First-principles data

La5RhSn2 [Pbam]
functional: r²SCAN
ρλ along the worst axis: 50.7 ×10⁻¹⁶ Ω m²

Ga3Ge2In3Zn [P-62m]
functional: r²SCAN
ħω_p: 6.63 eV
rms band velocity at the Fermi level: 9.69 ×10⁵ m/s
product of resistivity and mean free path: 11.7 ×10⁻¹⁶ Ω m²
smallest intraband plasma frequency: 6.56 eV
largest intraband plasma frequency: 6.76 eV
resistivity scaling figure of merit ρλ for the best axis: 11.3 ×10⁻¹⁶ Ω m²

ZnTe6O13 [R-3]
functional: r²SCAN
C15: -5.9 GPa

Ba2GaIr [R3m]
functional: r²SCAN+rVV10
volume per atom: 36 Å³ per atom

AsBiOSr4 [I4mm]
functional: r²SCAN+rVV10
zz component of the Bi electric-field-gradient tensor in its principal axis system: -5.83 ×10²¹ V/m²
η_Q(Bi): 0.00
magnitude of the Bi quadrupole coupling constant: 59.5 MHz
Bi NQR frequency ν_NQR (highest line): 9.92 MHz
zz component of the As electric-field-gradient tensor in its principal axis system: -3.14 ×10²¹ V/m²
η_Q(As): 0.00

NaPuSeTe [R3m]
functional: r²SCAN+rVV10
Pu–Se nearest-neighbor distance: 2.94 Å
Na–Se nearest-neighbor distance: 3.09 Å
Pu–Te nearest-neighbor distance: 3.13 Å

Ba5Sr [Cmmm]
functional: r²SCAN
ρλ along the worst axis: 89.7 ×10⁻¹⁶ Ω m²
degree of transport spin polarisation: -1 %

Li3Sr2YbBiSb2 [Amm2]
functional: r²SCAN+rVV10
mean Bader effective charge Q_B of Li: 0.86 e
mean Bader effective charge Q_B of Sr: 1.35 e
mean Bader effective charge Q_B of Yb: 1.31 e
mean Bader effective charge Q_B of Bi: -2.29 e
mean Bader effective charge Q_B of Sb: -2.16 e

Gd3ZnAlS7 [P63]
functional: r²SCAN
per-atom electron population of the occupied Gd(5d) states: 1.7
per-atom electron population of the occupied Gd(4f) states: 7.1
gadolinium 4f band centre (filled states only, valence band top at zero): -4.43 eV
per-atom electron population of the occupied Zn(3d) states: 10
zinc 3d band centre (filled states only, valence band top at zero): -6.64 eV
per-atom electron population of the occupied Al(3p) states: 1.6

O4PRbSn [P21/m]
functional: HSE06
calculated minimum direct band gap: 4.76 eV
calculated SOC-corrected band gap: 4.46 eV
calculated smallest direct gap including spin–orbit coupling (SOC): 4.75 eV

C4H16Cl6N2Sn [Pnnm]
functional: r²SCAN+rVV10
mean Bader effective charge Q_B of N: -1.10 e
mean Bader effective charge Q_B of H: 0.17 e
mean Bader effective charge Q_B of Sn: 2.14 e
mean Bader effective charge Q_B of C: 0.27 e
mean Bader effective charge Q_B of Cl: -0.64 e

N4NpY2 [Pbam]
functional: r²SCAN
avg. Bader vol. (Y): 13.1 Å³
avg. Bader vol. (Np): 14.7 Å³
avg. Bader vol. (N): 14.3 Å³